DFT results

formula; case; method; mean nearest-neighbour (NN) spacing [Å]; geometric slab thickness excluding atomic radii [Å]; shortest interatomic distance [Å]
zinc-blende cadmium(II) selenide; (1 1 0) facet, slab thickness = 6.6 Å; r2SCAN; 2.604; 4.647; 2.585